Calculated properties

1. HfF4(100) with a single HfF4 unit added, ligand transfer F* + SiCl4 → Cl* + SiFCl3, which hands Cl to the added Hf atom (originally bonded to 6 F), cell area 1.52 nm²: r²SCAN+rVV10 bond length of the newly formed Cl–Hf bond in the product state 2.32 angstrom
2. F-covered amorphous HfO2 (6.7 F atoms/nm²), ligand transfer F* + SnCl4 → Cl* + SnFCl3, which hands Cl to a top Hf atom (originally bonded to 5 F and 1 O), cell area 1.19 nm²: r²SCAN+rVV10 (remark: one patch of a glass that a learned potential made; the surface is metastable, as it has a lower form) bond length of the newly formed Cl–Hf bond in the product state 2.35 angstrom